Simulation summary

Mn adatom on bare TaC(100), no chemical reaction with the support
functional: RPBE
remark: the same calculation in r2SCAN+rVV10 missed its lab check
adatom binding energy E$_b$, free-atom reference (positive = bound): 1.69 eV

parallel-stacked bilayer PbCl$_2$ of CdI$_2$ type with AbC–AbC layer sequence, stacking order: bottom → top, anions: uppercase
functional: DFT-LDA
remark: not checked against measurements
vacuum-aligned VBM (upper-side vacuum): -7.192 eV
vacuum-aligned CBM (top-side vacuum reference): -4.606 eV